Simulation summary

- a free-standing (111) film of 4 cation layers cut from non-polar orthorhombic (Pbcn) HfO2, indexed on a 4.9 × 5.7 × 5.2 Å cell, bare: r2SCAN+rVV10 (remark: not checked against measurements; it may have no barrier to the lower form; only metastable) surface stress f along the 7.15 Å cell axis (f > 0 for tension) 1.71 N/m, surface stress perpendicular to the 7.15 Å cell edge (tensile positive) 1.67 N/m, shear surface stress abs(f_12) (axis 1 along the 7.15 Å lattice vector) 0.57 N/m